We ran rev-vdW-DF2 on the reaction Ir(C2H4)2(acac)* → Ir(CH3C(O)CC(CH3)O)(C2H4)2* + H* on Ir(211) precovered with 6.6 CH3 per nm² (1.82 nm² cell, acac: acetylacetonate) (remark: this method missed its lab check on clean surfaces' barriers; the barrier may be far too high, as the path may not begin at the reactant's lowest pose; DFT didn't follow the whole path; it binds differently on the clean surface) and found that its TS energy shift, covered minus clean surface, gas-referenced is 3.15 eV.
We ran optB88-vdW//rev-vdW-DF2 on HCHO* dissociation to CH2* and O* on the PhEt-covered Ru(0001) surface (1.3 PhEt/nm²) (1.59 nm² cell, PhEt: ethylbenzene) (remark: the same calculation in rev-vdW-DF2 missed its lab check on clean surfaces' barriers; the clean surface's cell may differ in width) and found that its TS energy shift, covered minus clean surface, gas-referenced is 0.05 eV.
We ran rev-vdW-DF2 on the surface reaction SiHCl3* → SiHCl2* + Cl* over CoSi(100) (Co/Si termination) at an iPr-amd coverage of 1.3 per nm² (1.56 nm² cell, iPr-amd: N,N'-diisopropylacetamidinate) (remark: this method missed its lab check on clean surfaces' barriers; the saddle is mainly another motion than the bond's breaking; it binds differently on the clean surface; the clean surface's cell may differ in width) and found that its TS energy shift, covered minus clean surface, gas-referenced is 0.73 eV.
We ran optB88-vdW//rev-vdW-DF2 on the reaction SiH3CH3* → CH3* + SiH3* on Ni-terminated δ-Ni2Si(100) (axes b < a < c) precovered with 2.9 CH2CHCH2 per nm² (lateral cell area: 1.05 nm²) (remark: the same calculation in rev-vdW-DF2 missed its lab check on clean surfaces' barriers; the barrier may be too high, as the path starts above the reactants' lowest state; the layer rearranges into a higher form than its reference, and a lower one may exist; an earlier saddle may be higher; the clean surface's value is doubtful) and found that its TS energy shift, covered minus clean surface, gas-referenced is 0.71 eV.